First-principles data

crystal  method  remark  result
YIn0.25Lu0.75O3/SrTiO3 on KTaO3(001)  a dielectric-dependent hybrid+SOC  this method failed a lab check: barrier for electrons  electron barrier from the first layer into the second -2.443 eV
tetragonal AlInP2 (100) [zincblende (110)]/monoclinic barium dititanate (10-1) heterostructure  r2SCAN+rVV10 with HSE06 band edges  -  valence offset (film less substrate) 2.53 eV; conduction offset (film less substrate) 1.15 eV